{"formula": "sapphire (aluminum oxide)", "case": "substitutional yttrium on the aluminum site, overall spin moment 1 μB when the defect charge is +1, 0 μB when it is 0", "xc": "HSE06", "remark": "from an extrapolated curve; such values missed their lab check", "lattice relaxation energy in charge state +1, starting from the relaxed structure of charge state 0 [eV]": 1.28, "Huang–Rhys S of the final charge state +1 after a vertical transition at the geometry of charge state 0": 23}